## KSrNbVO6 (Fddd), (001) surface
r2SCAN results
remark: perhaps lowered by a distortion
γ_surf: 0.95 J/m2

## Br₂Fe₂S (Pnma)
r²SCAN+rVV10 results
cell volume per atom: 24.5 Å^3/atom

## FePdSb₄ (P2/m)
r²SCAN+rVV10 results
shear modulus G: 53 GPa
E: 134 GPa

## AlBe₂LiP₂Se (P6₃)
r2SCAN results
formation enthalpy: -0.69 eV per atom